DFT results

amorphous Al2O3 with 7.2 F per nm², ligand transfer F* + SiCl(CH3)3 → Cl* + SiF(CH3)3, which hands Cl to a top Al atom (originally bonded to 2 O and 2 F), 1.11 nm² cell
functional: r²SCAN+rVV10
remark: one patch of a glass that a learned potential made; the surface is metastable, as it has a lower form
interatomic Cl-Al distance in the activated complex (bond made by the reaction): 2.22 angstrom
interatomic Si-F distance in the activated complex (bond made by the reaction): 1.93 angstrom
silicon-chlorine distance in the transition-state geometry, for the bond that breaks: 2.54 angstrom
fluorine-aluminum distance in the transition-state geometry, for the bond that breaks: 1.82 angstrom
lower bound for the TS imaginary mode (magnitude): 119 cm^-1

reaction Ru(CH2CHCH2)2(cod)(g) + 4 chd(g) → Ru(s) + 4 cyclo[CH2CH2CH2CH2CHCH](g) + 7/3 C6H6(g), chd: 1,3-cyclohexadiene, cod: 1,5-cyclooctadiene
functional: ωB97M-V with measured sublimation enthalpies
remark: this method missed its lab check
reaction enthalpy at 298 K: -5.58 eV

otherwise clean AlN(10-10), reaction Al(CH3)2* → AlCH3* + CH3* (decomposition of an adsorbed fragment; the group's CH3 moves to a surface Al atom that is three or more bonds from its site, and its Al atom bonds to a surface N atom that is two bonds from its site) at two bonded surface atoms (Al-H and N-Al(CH3)2), 1.23 nm² cell
functional: transition-state theory on r²SCAN+rVV10
remark: this method missed its lab check on barriers
lg(k/s⁻¹) for passage through the transition state at 1100 °C: 11.8
lg(k/s⁻¹) for passage through the transition state at 1350 °C: 11.9
lg(k/s⁻¹) for passage through the transition state at 1600 °C: 12.0

oxygen interstitial close to the SiO2/Si3N4 interface, 1.4 Å into the amorphous Si3N4 from interface 2, bonded to 2 Si at charge +2, bonded to 2 Si at charge -2
functional: HISS
remark: one site in one model; a metastable level in HSE06; its depth differs with its charge; the same calculation in HSE06 missed its lab check
E(0/-1) − EV, with EV of amorphous Si3N4: 2.96 eV
E(-1/-2) − EV, with EV of amorphous Si3N4: 1.11 eV

hydroxylated rutile SnO2(110), with 4.7 terminal OH and 4.7 bridging OH per nm², reaction O-H* + O-SnCl3* → (O)2SnCl2* + HCl (later ligand exchange; following O-H* + SnCl4 → O-SnCl3* + HCl; the grafted Sn is bonded to one O and one OH of the surface), 1.29 nm² cell
functional: r²SCAN+rVV10
remark: sensitive to the slab's thickness
ZPE correction to the barrier: -0.13 eV
zero-point vibrational contribution to the energy of reaction to the separated products: -0.14 eV

B-niobium pentoxide (space group C2/c, no. 15), W_i defect
functional: r²SCAN with HSE06 band edges
remark: a lower state may be missing; an unsure finite-size correction; the guest may have taken a host atom's site
ZPL energy for hole capture by the +4 charge state: 2.60 eV
lattice relaxation energy for hole capture by the +4 charge state: 0.99 eV
⟨ħω⟩ (h⁺ capture, initial q = +4): 63 meV
lower-bound estimate of the Huang–Rhys parameter S for hole trapping in charge state +4: 15.8
classical activation energy for non-radiative capture of a hole by the defect with charge +4: 0.66 eV
photoluminescence linewidth at room temperature for recombination of a valence-band hole with the defect in charge state +4: 0.64 eV

reaction Co(tmeda)Cl2* → Co(CH3N(CH2)CH2CH2N(CH3)CH3)Cl2* + H* on Si-terminated CoSi2(111) precovered with 2.7 N(CH3)2 per nm², 1.49 nm² cell, tmeda: tetramethylethylenediamine
functional: rev-vdW-DF2
remark: this method missed its lab check on clean surfaces' barriers; the clean surface was searched harder than the layer; it binds differently on the clean surface; further bonds break past the saddle
ΔETS relative to the clean surface (gas-phase reference for both): 1.20 eV

polar orthorhombic (Pca21) HfO2 with Se on 1.56% of the anion sites, stress-free, Hf32O63Se cell, single domain, axis 1 the long one and 3 along the polarization as counted from fluorite
functional: r²SCAN+rVV10
remark: not checked against measurements
piezoelectric tensor component d33: -2.3 pm/V
piezoelectric tensor component d31: -2.5 pm/V
piezoelectric tensor component d32: -2.0 pm/V
piezoelectric tensor component d15: -2.5 pm/V
piezoelectric tensor component d24: 7.2 pm/V
effective d33,f of a film clamped by its substrate, along c: -3.74 pm/V